CCSD(T)//ωB97X-D3(BJ) run on the gas-phase dissociation SiH3(NSi2H6) → SiH3 + NSi2H6 (remark: not checked against measurements) finished: bond dissociation energy at 0 K = 4.70 eV
HSE06 ΔSCF on r2SCAN+rVV10 geometries run on amorphous SiO2 surface at a coverage of 4.1 OH per nm², surface Si atom (bonded to 3 O, and to O of the adsorbate; 1.3 Å below the adsorbate-free surface's top heavy atom) beside reacted butanal (inserted into a surface Si-O bond), coverage 0.69 per nm² (remark: its lab check passed, but had no case like this; one small patch, and a learned potential made the glass; the surface is metastable, as it has a lower form; other products may be lower) finished: BE(Si 2p3/2) relative to E_vac of the surface prior to adsorption (single-line experimental calibration) = 109.01 eV, XPS chemical shift of Si 2p3/2 from the substrate component = 0.10 eV
LAK on r2SCAN geometries run on low-density a-InGaZnO4 model with ρ = 5.24 g·cm⁻³, O atom (bonded to 1 In, 1 Ga and 1 Zn; 2.68 Å from the defect) at an O vacancy (charge +2; the missing O was bonded to 1 In and 2 Ga; nearest metals Ga at 1.9 Å, Ga at 2.2 Å, In at 2.7 Å, Ga at 3.2 Å and Zn at 3.5 Å) (remark: such values missed their lab check; a learned potential made the glass) finished: nuclear quadrupole coupling constant C_Q of ¹⁷O = 4.96 MHz
r2SCAN+rVV10 run on a-HfO2 with a surface OH coverage of 6.7 per nm², reaction tBuCOOH → O2CtBu* + H* (by O-H scission; tBuCOOH = pivalic acid), 1.19 nm² cell (remark: not checked against measurements; one patch of a glass that a learned potential made; other bonds change too) finished: final-state energy with products adsorbed, relative to reactants at infinite separation = -1.78 eV
HSE06 run on Si dangling bond (backed by three N) near the interface of SiO2 on Si3N4, 2.0 Å into the amorphous Si3N4 from interface 1 (remark: one site in one model) finished: net spin moment of the cell at charge 0 = 1 Bohr magnetons, minimum bond length at the Si atom (Si–N bond), charge state 0 = 1.719 Å, net atomic charge on the Si atom from IAO population analysis, charge state 0 = 1.12 e, highest Hirshfeld atomic spin density, on Si, q = 0 = 0.65 Bohr magnetons
r2SCAN+rVV10//rev-vdW-DF2 run on the reaction CCHCHCHCHO* → CCHCHCHCO* + H* on Ni(111) (remark: the same calculation in rev-vdW-DF2 missed its lab check) finished: forward activation barrier from the adsorbed reactant = 0.67 eV
RPBE on r2SCAN+rVV10 geometries run on one Na atom on free-standing monolayer 1H-MoS2 with one S vacancy in the top face, under 2% biaxial tensile strain (remark: the same calculation in r2SCAN+rVV10 missed its lab check) finished: depth of the deepest binding site below the free-atom energy (positive if bound) = 2.06 eV, ΔE_TS for atom permeation, referenced to the gas-phase atom = 4.32 eV, energy of the lowest-energy site referenced to the adatom on the pristine sheet = -0.88 eV, energy at the top of the pass-through path measured from the adatom state on the pristine monolayer = 5.51 eV
scalar-relativistic MP2 run on isolated system of one neutral technetium atom and one neutral iridium atom, lowest electronic state found, head-on collision, by centre-of-mass energy (remark: not checked against measurements; lacks spin-orbit coupling, which matters here; far from CCSD(T), as second order isn't enough) finished: classical turning point at 10 eV = 1.533 Å
r2SCAN-D4//ωB97X-D3(BJ) run on gas-phase dissociative ionization e⁻ + SeMe(NHMe) → Se(NHMe)⁺ + CH3 + 2 e⁻ (remark: not checked against measurements) finished: thermochemical threshold at 0 K = 10.17 eV
DLPNO-CCSD(T)/CBS//B3LYP-D4 plus ωB97M-V/SMD solvation with no outer waters run on aqueous-phase ligand exchange between [MoO2(OH)2(H2O)] and C6H5NO2 yielding [MoO2(C6H4NO2)(OH)(H2O)] + H2O, ligand, in any protonation state: picolinate (remark: not checked against measurements, and ωB97M-V/SMD's mean absolute error on binding constants is 8.1 log units) finished: log K_eq at 25 °C = 7.6
r2SCAN+rVV10//rev-vdW-DF2 run on reaction Rh(acac)(cod)* → Rh(CH3C(O)CHC(CH2)O)(cod)* + H* on Rh(211), acac: acetylacetonate, cod: 1,5-cyclooctadiene (remark: the same calculation in rev-vdW-DF2 missed its lab check; the slab's lower magnetic state isn't used) finished: forward activation barrier from the adsorbed reactant = 0.42 eV, E_TS relative to the gas-phase reactant = -3.20 eV
PBEsol run on Ti substituting for Si at the asymmetric 82° grain boundary (-1 3 -2)/(-1 0 1) in C54 TiSi2, lowest arrangement found, 9.93 antisite atoms per nm², with a the shortest axis and c the longest (remark: not checked against measurements; a lower structure may exist; may depend on the cell's size) finished: per-antisite average segregation energy relative to a bulk TiSi2 substitutional site (negative values favour segregation) = -1.26 eV
rev-vdW-DF2 run on a single Nb adatom on monolayer MoS2, unreacted with the surface (remark: the same calculation in r2SCAN+rVV10 missed its lab check; the program warned about an electronic state) finished: energy released on adsorbing a free atom from vacuum (positive if exothermic) = 2.95 eV
RPBE on r2SCAN+rVV10 geometries run on h-BN monolayer, free-standing, with a 21.8° tilt grain boundary of 5- and 7-membered rings with like-atom B-B bonds, and one Hf atom (remark: not checked against measurements; an electronic state is unsure; from below, a trap on the path costs more to leave) finished: permeation barrier through the sheet from the upper side, relative to the adsorption site where the atom lands = 2.91 eV, permeation barrier through the sheet from the lower side, relative to the adsorption site where the atom lands = 2.29 eV
r2SCAN-D4//ωB97X-D3(BJ) run on gas-phase dissociative electron attachment e⁻ + GaMe3(OH2) → GaMe2(OH2)⁻ (as loosely held pieces) + CH3 (remark: not checked against measurements) finished: thermochemical threshold at 0 K = 2.03 eV
RPBE//PBE0-D3(BJ) run on gas-phase reaction BH2OH → BHOH + H (remark: not checked against measurements) finished: enthalpy of reaction at 298 K = 406.0 kJ/mol
r²SCAN run on cubic indium phosphide (space group F-43m), in tension along [100], other stresses relaxed finished: stiffness of the softest long-wavelength acoustic mode at a tensile strain of 30% = 1.3 GPa
transition-state theory on r2SCAN+rVV10 run on bare tetragonal W2N(001), of the β-Mo2N type, reaction MoO2Cl2 → MoO2Cl* + Cl*, 1.46 nm² cell, gas at 10 Pa (remark: this method missed its lab check on sticking probabilities; a lower path may exist; the slab has a lower form) finished: Arrhenius activation energy at 250 °C, relative to the adsorbed state = 0.45 eV, lg(A/s⁻¹) for the forward reaction of the adsorbed reactant, T = 250 °C = 13.0, base-10 logarithm of the unimolecular rate constant from the adsorbed state in s⁻¹ at 250 °C = 8.6, log10 of the site-normalized forward reaction rate in s⁻¹ at 250 °C, treating the reaction as irreversible = 4.2
ωB97M-V/SMD//B3LYP-D4 with no outer waters run on ligand exchange between [WO3(OH)]⁻ and C4H6O6 yielding [WO2(C4H4O6)(OH)]⁻ and H2O in aqueous solution, ligand, in any protonation state: L-tartrate (remark: not checked against measurements, and ωB97M-V/SMD's mean absolute error on binding constants is 8.1 log units) finished: log K_eq at 25 °C = 7.0, standard molar Gibbs energy of reaction at 25 °C = -39.7 kJ/mol
DD-PBE0 + transition-state theory with r2SCAN prefactors run on H interstitial in 1:2:1 (In:Ga:Zn) amorphous In-Ga-Zn oxide, 171-atom sample no. 7 (remark: a learned potential made the glass; the activation energy is too high, to judge by measurements) finished: log10 diffusion coefficient (cm²/s) of the defect with charge +1 at T = 100 °C = -16.7, log10 diffusion coefficient (cm²/s) of the defect with charge +1 at T = 200 °C = -13.5, log10 diffusion coefficient (cm²/s) of the defect with charge +1 at T = 300 °C = -11.4, log10 diffusion coefficient (cm²/s) of the defect with charge +1 at T = 400 °C = -10.0
r2SCAN+rVV10 on rescaled PBEsol geometries run on cobalt disilicide(331) surface, fluorite structure, unreconstructed, terrace ending in a whole Si-Co-Si layer, vicinal to (111), second lowest-energy edge termination in PBEsol at midway chemical potentials, whose least coordinated atom is Si with 4 neighbours, with 1 more Si atom per period than the crystal and its terraces would have (remark: not checked against measurements) finished: γ_surf (chemical potentials midway between the pure elements' limits) = 2.48 J/m^2
r²SCAN run on wurtzite GaN alloyed with Mg and Si at 25% and 25% of the cation sites, respectively, stress-free, one quasi-random Ga24Mg12Si12N48 cell (remark: the same calculation in HSE06 missed its lab check) finished: calculated energy gap (counting any defect levels) = 2.33 eV
rev-vdW-DF2 run on a single Mo adatom on graphene, unreacted with the surface (remark: the same calculation in r2SCAN+rVV10 missed its lab check) finished: energy released on adsorbing a free atom from vacuum (positive if exothermic) = 0.39 eV
transition-state theory on optB88-vdW//r2SCAN+rVV10 run on W(110) (clean surface), (cyclopentadienyl)tris(dimethylamido)hafnium adsorbed on a full inhibitor layer of isopropanol (bound by iPrOH → C3H7O* + ½ H2; 4.0 per nm²), 1.48 nm² cell (remark: not checked against measurements; with estimated vibrations) finished: Arrhenius activation energy of molecular desorption at 250 °C = 0.84 eV, log10 of the molecular desorption rate constant in s⁻¹ at 150 °C = 9.1, log10 of the molecular desorption rate constant in s⁻¹ at 250 °C = 11.0, log10 of the molecular desorption rate constant in s⁻¹ at 350 °C = 12.3